CH3 adsorbed on a (10-15) ruthenium surface already carrying 1.8 ethylcyclopentadienyl ligands per square nanometer, cell cross-section 1.69 nm^2
functional: optB88-vdW//rev-vdW-DF2
remark: the same calculation in rev-vdW-DF2 missed its lab check on clean surfaces; the clean surface's cell may differ in width
change in adsorption energy from the clean surface (positive if weaker): 0.15 eV